DFT results

| Crystal | Symmetry | Case | Functional | Remark | Result |
|---|---|---|---|---|---|
| Ti4ZrC4 | I4/m | - | MACE-MPA-0 (machine-learned potential) | - | incompressibility 215 GPa |
| Sc2ZnAl | Pmma | - | SevenNet-0 (machine-learned potential) | - | softest optical mode frequency at q = 0 (negative if unstable) 23.77 cm-1 |
| Sr4Pt | P2/m | - | GAM | - | V/N 46 Å^3/atom |
| M'-YTaO4 | P2/c | -0.5% isotropic strain within the (010) plane | HSE06+BSE | - | binding energy E_bind of the lowest momentum-direct exciton 1.137 eV; first bright exciton energy EX 5.466 eV; n at 589 nm including e–h interaction 2.186 |
| Cd3Mg2Se2Te3 | R3m | - | AM05 | - | V/N 32 Å^3/atom |
| CaMgGe | P63mc | - | PET-OMAD-S (machine-learned potential) | - | Voigt–Reuss–Hill shear modulus 35.51 GPa; isotropic Young's modulus in the Voigt–Reuss–Hill (VRH) scheme 83.98 GPa; elastic constant C11 101.8 GPa; elastic constant C12 36.50 GPa; elastic constant C13 19.07 GPa; elastic constant C33 61.76 GPa |
| PtCu3Ag2 | P-3m1 | - | OFR2 | - | V/N 14 Å^3/atom |
| CuAlSnS4 | I-4 | - | PBEsol | - | incompressibility 42 GPa |
| RbCsZn2As2 | P-3m1 | - | PET-MAD-S 1.6 (machine-learned potential) | - | V/N 29 Å^3/atom |
| Ru4S3OCl4 | P3m1 | - | r2SCAN+rVV10 | doubtful | incompressibility 45 GPa |
| HgN2 | C2/m | - | r2SCAN | - | formation energy 0.1 eV atom⁻¹ |
| Ca2CoNi2 | C2/m | - | PBEsol | not the ground state | ⟨d⟩ from the Co site to its 4 NNs 2.354 Å |
| Li2ClI | I-42d | +3% isotropic strain within the (001) plane | PBEsol | - | softest optical mode frequency at q = 0 (negative if unstable) 58.48 cm-1; direction-averaged optical dielectric constant 3.012; polarization-averaged long-wavelength refractive index 1.736; refractive index difference ne − no 0.004 |
| CaLa2Ga3 | P4/mmm | +2.4% uniaxial strain along [001], other dimensions held | r2SCAN | - | mean nearest-neighbour distance 3.241 Å; distance from calcium to the closest atom in its first coordination shell 3.183 Å; longest center-to-vertex distance in the Ca coordination polyhedron 3.183 Å |
| MgPt2Si2 | C2/m | - | r2SCAN | - | formation energy -0.7 eV atom⁻¹ |
| La2PdCu | P4/mmm | - | optB88-vdW | - | elastic Debye temperature θD 169.5 K |
| BaSr2Te3 | P-3m1 | - | PET-OMAD-S (machine-learned potential) | - | elastic constant C44 26.99 GPa; Poisson's ratio (Voigt–Reuss–Hill average) 0.260; isotropic aggregate VP 3.364 km/s; polycrystalline transverse sound velocity 1.916 km/s; elastic Debye temperature θD 188.8 K |
| TaNbCo3Cu | R3m | - | r2SCAN | - | a-axis lattice constant 4.789 Å; cell length c 11.44 Å; volumetric mass density 11.28 g cm⁻³; mean nearest-neighbour distance 2.483 Å |
| γ-InSe | R3m | - | CHGNet 0.3.0+D3(BJ) (machine-learned potential) | - | V/N 29 Å^3/atom |
| Zn2CdHg3O6 | P1 | - | r2SCAN | - | elastic Debye temperature θD 165.6 K |
| ScPdAs | F-43m | - | r2SCAN | - | V/N 19 Å^3/atom |
| lime (CaO) | - | -3% uniaxial deformation along [110] | rigid-ion Morse (force field) | - | E_strained − E_unstrained 5.512 meV atom⁻¹; longitudinal stress in uniaxial tension (+) or compression (−) -4.326 GPa |
| Al6N2P3As | P3m1 | same cell size and shape as Ga6N2P3As | PBEsol | - | computed E_gap 0.0 eV |
| Si4Ge3Sn | R3m | - | HSE06 | - | formation energy 0.1 eV atom⁻¹ |